Simulation summary

DFT (PBEsol) run on rhombohedral Na₄LiI₅ in R3̄m, rhombohedral finished: bulk modulus = 18 GPa
HISS run on CaZn4S5 in I-4m2, on the lattice of CaZn4Se5 finished: calculated band gap = 3.14 eV
hybrid DFT (HSE06) run on MgHgS2 in R-3m finished: formation energy = -0.83 eV per atom
MS-B86bl run on tetragonal Y₃Au₂In in P4/mmm, tetragonal finished: formation energy = -0.83 eV per atom
hybrid DFT (HSE06) run on PbLaO2F in P21/m finished: calculated smallest direct gap = 3.833 eV, hole mass (harmonic mean over directions) = 1.165 m_e, shear modulus (Hill average) = 21.06 GPa, Young's modulus (Hill average) = 54.15 GPa, Poisson's ratio (Hill average) = 0.285, longitudinal speed of sound in a polycrystal = 3.267 km/s
PET-OMAD-S (machine-learned potential) run on orthorhombic SrCaZnAs₂ in Cmc2₁, orthorhombic, -0.8% equibiaxial strain in (100) (remark: without LO-TO splitting) finished: highest zone-center phonon = 260 cm⁻¹
hybrid DFT (HSE06) run on cubic TiPdAuIn in F4̄3m, cubic, constrained to the TiPdCuIn lattice finished: calculated band gap = 0.00 eV
DFT (PBEsol) run on ZrGa2 in P6/mmm finished: lowest optical phonon at the zone centre (negative if imaginary) = 16.99 cm⁻¹